Simulation summary

Compound, Symmetry, Theory, Density of states N(E) averaged over approximately E_F ± 0.2 eV [states/eV per atom]
orthorhombic Ag2W3, #69, PBEsol, 0.547